| compound | symmetry | method | computed lowest direct bandgap [eV] |
|---|---|---|---|
| NaAgS | Cmme | HSE | 3.525 |